At the r2SCAN level, the (1 0 -1) surface plane of B₄C [Cm] (remark: may be polar) shows a surface energy γ of 3.49 J/m2.

At the r2SCAN level, the (10-14) surface of Ba2NiIrO6 [R-3m] shows a surface energy γ of 0.91 J/m2.